[vdW-DF-cx] BaCo2Ga9 (No. 191), H_i^0 defect, 24-atom cell, from the pure elements (remark: doubtful: it includes the strain energy of another functional's geometry): ΔE_f = 0.34 eV
[optPBE-vdW] Y6Au5Sn (No. 65), Y_i^0 defect, 36-atom cell, from the pure elements (remark: doubtful: it includes the strain energy of another functional's geometry): ΔE_f = 3.21 eV